First-principles data

Formula	System	Method	Remark	Change in the electrostatic potential step (vacuum above minus below) [mV]	Switchable 2D polarization (half the magnitude of the change in the vertical dipole per area) [pC/m]
α-In2Se3/α-In2Se3 bilayer (top layer fourfold side up, bottom layer fourfold side down) undergoing interlayer translation from AbBcA BaCcB to AbBcA CbAaC	εxx = εyy = +4%, atomic planes listed from the bottom, A/B/C for anions and a/b/c for cations	rev-vdW-DF2	not checked against measurements; rough, as the gap is nearly or fully closed	-62.8	0.278
R-stacked bilayer MoSe2 sliding from the AbA BcB to the AbA CaC configuration	εxx = εyy = -2%, atomic planes listed from the bottom, A/B/C for anions and a/b/c for cations	HSE06-D3(BJ) on r2SCAN+rVV10 geometries	not checked against measurements	78.0	0.345